Computed values

compound  system  theory  remark  segregation energy from a substitutional site in bulk Cu (negative if bound) [eV]
fcc Cu Σ7 (321)[-111] symmetrical tilt boundary containing Si  Cu substitutional site, 0.5 Å off the boundary plane, 1 solute/0.96 nm²  r²SCAN  this method missed its lab check  -0.12